First-principles data

ordered Ta0.5Nb1.5Au (space group Amm2) by r2SCAN+D3(BJ)-ATM+SOC → enthalpy of formation -0.17 eV atom⁻¹
Ga2AlP2As (space group Cm), +1.6% uniaxial strain along [100] by HSE → calculated direct gap Eg,dir 2.132 eV
Sr4PtAu (space group P4/mmm) by HISS → calculated band-gap energy 0.00 eV
Fe2Pd3Zn (space group P4/mmm) by SevenNet-l3i5 (machine-learned potential) → lowest zone-centre optic mode frequency (negative when imaginary) 43.45 cm⁻¹
BaAg2Al (space group R-3m) by DFT-LDA → enthalpy of formation -0.28 eV atom⁻¹
Ti2CuAl8 (space group P4/mmm) by GGA-PBEsol → cell volume per atom 15.5 Å³/atom
Mg2LaHgP3 (space group P6_3/mmc), +1.2% uniaxial strain along [11-20] by GGA-PBEsol (remark: doubtful: differences from other cells or methods may come from unequal k-meshes, smearings or other settings) → lowest zone-centre optic mode frequency (negative when imaginary) 18.85 cm⁻¹
Sc2InN3 (space group P2/m) by HSE → calculated band-gap energy 1.90 eV